HSE06 gives Mg_Al-N_O in rhombohedral LAO (remark: Mg_Al–N_O(+1) is lower with its parts further apart) a (2+/+) charge transition level above the VBM of 1.58 eV, a (2+/+) charge transition level below the CBM of 3.89 eV, a (+/−) charge transition level above the VBM of 1.61 eV and a (+/−) charge transition level below the CBM of 3.86 eV.